Calculated properties

HSE06 gives a P-for-O substitution (P_{O}) in low quartz (O2Si) (charge +1, spin 1, about C1 symmetry, nucleus: P with 2 Si at 2.21 to 2.23 Å, part of the defect and with the most spin) (remark: the ground state is unsure; the isotropic part lacks core polarization) an isotropic ³¹P hyperfine coupling a of 463 MHz and an axial ³¹P hyperfine coupling b (A∥ = a + 2b) of -147 MHz.
ωB97M-V//ωB97X-D3(BJ) gives the gas-phase ion-pair formation e⁻ + VO(OH) → VO⁺ + OH⁻ + e⁻ (remark: not checked against measurements) a thermochemical threshold energy at 0 K of 10.06 eV.
LC-ωPBE-D3(BJ)/SMD//B3LYP-D4 predicts that the aqueous cleavage of the In-O bond of In(OH)2(H2O)-OIn(OH)2(H2O) (a cluster model of In2O3) by NH2OH (by its O) (3 further explicit waters, etchant at 1 mol/L, a path on which the metal first binds the new group) (remark: this method missed its lab check; in ωB97M-V/SMD it lies below a neighboring minimum, so is no barrier from that side; includes the metal's uptake of water; the metal may hold too few waters; forms with a further bridge, which can be much lower, were left out) has a Gibbs energy of the second transition state relative to the separated reactants (H transfer, 25 °C) of -34.1 kJ/mol.
rev-vdW-DF2 gives the reaction Sc(Me-amd)Cp2* + H* → Sc(Me-amd)(Cp)* + CpH* on Al/Sc-terminated Al3Sc(111) (Me-amd: N,N'-dimethylacetamidinate) (remark: this method puts whole depositions too far uphill) a reaction energy (each species adsorbed separately) of -0.29 eV.
r2SCAN gives an In atom (bonded to 5 O; 3.74 Å from the defect) at an O vacancy holding one H (charge -1; as H on metal; the missing O was bonded to 2 In, 1 Ga and 1 Zn; nearest metals Zn at 1.8 Å, Ga at 1.9 Å, In at 2.0 Å, In at 2.6 Å and In at 3.8 Å) in amorphous InGaZnO4 of low density (5.24 g/cm³) (remark: not checked against measurements; a learned potential made the glass; it may ionize in a larger cell; metals trap two of the electrons, and in HSE06 such forms are almost never as stable as charge +1; without the cell's charged background, about 0.2 eV higher per unit of positive charge; with the core hole its sign may differ) an initial-state In 1s binding-energy shift (relative to its element's mean in the defect-free film) of -0.39 eV and an initial-state In 1s binding-energy shift (relative to the same atom without the defect) of 0.22 eV.
r²SCAN on an unrelaxed geometry taken from a crystal predicts that gaseous W(C12H10N3)2(NtBu)2 (C12H10N3 has SMILES c1ccc(N=N[N-]c2ccccc2)cc1) (from the crystal with space group P-1, 2 formula units per primitive cell) has an energy of the S = 1 state relative to the S = 0 state of 195 kJ/mol.
HSE06-D3(BJ)//r²SCAN+rVV10 predicts that the reaction OH* + Hacac → acac* + H2O (Hacac = acetylacetone (enol)) on model of the native oxide film on cobalt, wurtzite CoO(0001) with bridging OH at a surface density of 5.7 nm⁻² (1.40 nm² surface unit cell) (remark: r2SCAN+rVV10 missed its lab check on barriers) has an activation barrier (from the adsorbed state) of 0.12 eV and a transition-state energy (relative to the separated reactants) of -0.60 eV.
r²SCAN on HSE06 geometries predicts that P on N's site in wurtzite GaN (P63mc) (charge +1, spin 1/2, about C1 symmetry, nucleus: N with 4 Ga at 1.93 to 1.97 Å, 3.2 Å from the atom with the most spin) (remark: in a test radical the isotropic part was over 25% off the all-electron value) has an isotropic ¹⁴N hyperfine coupling a of 6.94 MHz and an axial ¹⁴N hyperfine coupling b (A∥ = a + 2b) of 4.03 MHz.
scalar-relativistic r²SCAN gives an isolated pair of neutral Ti and Hg atoms (lowest electronic state found, the interaction energy over the bare nuclei's repulsion) (remark: not checked against measurements; r2SCAN's free Ti atom has a configuration that isn't the lowest in CCSD(T)) a screening function (1 Å apart) of 0.00672, a screening function (1.1 Å apart) of 0.00480, a screening function (1.2 Å apart) of 0.00345, a screening function (1.3 Å apart) of 0.00251, a screening function (1.4 Å apart) of 0.00184 and a screening function (1.5 Å apart) of 0.00134.
rev-vdW-DF2 gives the reaction Al(CH2CHCH2)(N(CH3)2)* → Al(N(CH3)2)* + CH2CHCH2* on Al/Co-terminated CoAl(110) a Al-C distance in the transition state (breaking bond) of 3.28 Å, a magnitude of the transition state's imaginary frequency (rigid slab) of 57 cm-1, a net Bader charge on the adsorbate in the transition state of -0.02 e and a zero-point correction to the forward barrier of -0.01 eV.
PBEsol on r²SCAN+rVV10 geometries predicts that BiScO3 perovskite (fully optimized at 0 GPa, space group R3c, pseudocubic axes chosen so that a ≤ b ≤ c) (remark: not checked against measurements) has a mean Born effective charge of O along a of -2.85 e, a mean Born effective charge of O along b of -2.85 e and a mean Born effective charge of O along c of -2.85 e.
transition-state theory on r²SCAN+rVV10 predicts that the etch step (*N)SiF3 + H(g) → *NH + SiF3(g) (H• breaking the last Si-N back bond, from the N side; once the site has reacted with 2 HF) on amorphous Si3N4 surface bearing 4.3 fluorine atoms and 4.3 NH groups per square nanometer (at a site with one Si that starts bonded to F at 1.57, F at 1.58, F at 1.58 and N at 1.67 Å, whose 1.67 Å bond breaks, 1.16 nm² cell) (remark: this method missed its lab check on barriers; a lower path may exist; its edge-sharing tetrahedra may be unusually reactive; one patch of a glass that a learned potential made; one site of one small amorphous model; semilocal DFT tends to lower or remove radicals' barriers; the surface is metastable, as it has a lower form) has a log10 of the rate of crossing the barrier in s⁻¹ (from the gas at 1 Torr, per free site, 25 °C) of -14.8, a log10 of the rate of crossing the barrier in s⁻¹ (from the gas at 1 Torr, per free site, 250 °C) of -6.3 and a log10 of the rate of crossing the barrier in s⁻¹ (from the gas at 1 Torr, per free site, 600 °C) of -1.7.
r²SCAN+rVV10 gives the reaction HfH2* + F* + H2(g) → HfH3* + HF(g) at a top Hf atom (originally bonded to 5 F and 1 O) on amorphous HfO2 with 6.7 F per nm² (1.19 nm² cell) (remark: not checked against measurements; one patch of a glass that a learned potential made; the surface is metastable, as it has a lower form) a reaction energy of the ligand's uptake of 2.14 eV.
r²SCAN ΔSCF on r²SCAN+rVV10 geometries gives a C atom (in C8H8O2Ru; bonded to O and Ru, and to 3 Mo of the surface) of reacted tricarbonyl(1,3-cyclohexadiene)ruthenium (split into C8H8O2Ru (on Mo and O) and CO (on Mo)) on Mo(110)-(2×1)-O (θ = 1/2, 3-fold hollow sites) (adsorbate coverage of 0.89 per nm²) (remark: not checked against measurements; other products may be lower) a core-level C 1s binding-energy shift (relative to C bonded to O and Ru in gaseous Ru(chd)(CO)3, after adding the adsorbate-free surface's work function) of -2.71 eV, an initial-state part of the C 1s shift (relative to C bonded to O and Ru in gaseous Ru(chd)(CO)3, after adding the adsorbate-free surface's work function) of 0.70 eV and a final-state (screening) part of the C 1s shift (relative to C bonded to O and Ru in gaseous Ru(chd)(CO)3, after adding the adsorbate-free surface's work function) of -3.41 eV.
binary-encounter-Bethe (BEB) theory on Hartree-Fock orbitals with an ωB97M-V threshold gives gaseous W(iPr)F5 (name: pentafluoro(isopropyl)tungsten) (remark: not checked against measurements; Hartree-Fock's electronic state may differ from DFT's) a total electron-impact ionization cross section at 100 eV of 15.0 Å², a total electron-impact ionization cross section at 200 eV of 13.3 Å², a total electron-impact ionization cross section at 500 eV of 8.55 Å² and a total electron-impact ionization cross section at 1000 eV of 5.39 Å².
PBEsol on HSE06 geometries predicts that a Si interstitial (Si_{i}) in zincblende Si0.5Ge0.5 (an ordered alloy, charge +1, spin 1/2, about C1 symmetry, nucleus: Si with 4 Si at 2.34 to 2.41 Å and 1 Ge at 2.74 Å, part of the defect, 2.41 Å from the atom with the most spin) (remark: this charge is never the stable one; sensitive to the k-mesh; the isotropic part lacks core polarization) has an isotropic ²⁹Si hyperfine coupling a of -3.40 MHz and an axial ²⁹Si hyperfine coupling b (A∥ = a + 2b) of 0.88 MHz.